Simulation summary

Crystal  Space group  Case  Method  Remark  Result
Rh7Cr  Fm-3m  neutral rhodium on the chromium site, supercell size: 32 atoms  PBEsol  -  average DOS within approximately ±0.4 eV of the Fermi level 1.198 states/eV per atom; spin polarization ratio near the Fermi energy 9.34 %; net spin magnetisation per cell 4.314 Bohr magnetons; largest atomic spin magnetic moment 1.976 Bohr magnetons
IrZr3N  Cmcm  -  r2SCAN  -  average DOS within approximately ±0.4 eV of the Fermi level 0.544 states/eV per atom
Au4CoFe  Pm  -  PBEsol  -  average DOS within approximately ±0.4 eV of the Fermi level 0.707 states/eV per atom; spin polarization ratio near the Fermi energy -57.04 %; largest atomic spin magnetic moment 2.999 Bohr magnetons
rock-salt InP  Fm-3m  Sb substituting for P, 1 in 16  r2SCAN  -  average DOS within approximately ±0.4 eV of the Fermi level 0.460 states/eV per atom
V2Nb3CN4  P3m1  substitutional bismuth impurity at the niobium site (site 1 of 3), 1 out of 12  HSE12  doubtful: the cells may differ in a second way, such as a distortion that only some of them made, so their differences needn't come from the stated change  average DOS within approximately ±0.4 eV of the Fermi level 0.172 states/eV per atom
Bi2RuZr6  P31m  substitutional scandium impurity at the zirconium site (13-fold site), 1 out of 18  r2SCAN  -  average DOS within approximately ±0.4 eV of the Fermi level 0.830 states/eV per atom
Sn3Sc5  P63/mcm  substitutional germanium impurity at the tin site, 16.7% Ge-doped  BEEF-vdW  -  average DOS within approximately ±0.4 eV of the Fermi level 0.772 states/eV per atom
MgNi4Sb  F-43m  In substituting for Mg, 1 in 4  revTPSS  -  average DOS within approximately ±0.4 eV of the Fermi level 0.949 states/eV per atom
PdIn  Pm-3m  -  PBEsol  -  average DOS within approximately ±0.4 eV of the Fermi level 0.343 states/eV per atom
BiAg3Se4  Pmn21  substitutional chlorine impurity at the selenium site (site 1 of 3), 1 out of 16  LDA  -  average DOS within approximately ±0.4 eV of the Fermi level 0.539 states/eV per atom
Al5W  P6322  substitutional platinum impurity at the aluminum site (site 3 of 3), 1 out of 30  SCAN+rVV10  -  average DOS within approximately ±0.4 eV of the Fermi level 0.229 states/eV per atom
Al4B4N7P  Pm  substitutional silicon impurity at the boron site (site 3 of 4), 12.5% Si-doped  r²SCAN-L  doubtful: the k-mesh, or the interpolation on it, may be too coarse  average DOS within approximately ±0.4 eV of the Fermi level 0.026 states/eV per atom
MoTiW2Te8  Pmm2  neutral copper at an interstitial site, supercell size: 24 atoms  r²SCAN+rVV10  -  average DOS within approximately ±0.4 eV of the Fermi level 0.286 states/eV per atom
Nb4TiC4  I4/m  substitutional boron impurity at the carbon site, 1 out of 16  r2SCAN  -  average DOS within approximately ±0.4 eV of the Fermi level 0.391 states/eV per atom
2H-NbS2  -  substitutional magnesium impurity at the niobium site, 1 out of 8  rVV10  -  average DOS within approximately ±0.4 eV of the Fermi level 0.622 states/eV per atom
Ta3NbV2C6  P3m1  neutral C vacancy (site 1 of 6), 48-atom cell  HSE06  -  average DOS within approximately ±0.4 eV of the Fermi level 0.308 states/eV per atom
Al2Co4FeCr  R-3m  -  r2SCAN  -  average DOS within approximately ±0.4 eV of the Fermi level 0.608 states/eV per atom; spin polarization ratio near the Fermi energy 43.53 %; largest atomic spin magnetic moment 2.862 Bohr magnetons
Nb3Te2  I4/mmm  neutral niobium on the tellurium site, supercell size: 25 atoms  HSE06+D3(BJ)  -  average DOS within approximately ±0.4 eV of the Fermi level 0.465 states/eV per atom
Au2V  Cmcm  -  LDA  -  average DOS within approximately ±0.4 eV of the Fermi level 1.187 states/eV per atom; spin polarization ratio near the Fermi energy 46.05 %; largest atomic spin magnetic moment 1.300 Bohr magnetons
AuTeSe  P2/c  neutral gold on the selenium site, supercell size: 24 atoms  mBEEF  -  average DOS within approximately ±0.4 eV of the Fermi level 0.291 states/eV per atom
PbPt5Si  P4/mmm  neutral native lead interstitial, supercell size: 28 atoms  LDA  -  average DOS within approximately ±0.4 eV of the Fermi level 0.365 states/eV per atom
InPd6Hf  P4/mmm  -  SOGGA  doubtful: the average over energy may be far from the value at the Fermi level itself, and can even change the other way  average DOS within approximately ±0.4 eV of the Fermi level 0.493 states/eV per atom
Y2O  Fddd  -  PBEsol  -  average DOS within approximately ±0.4 eV of the Fermi level 0.688 states/eV per atom
Ti4VC2N3  R3m  -  HSE06  -  average DOS within approximately ±0.4 eV of the Fermi level 0.307 states/eV per atom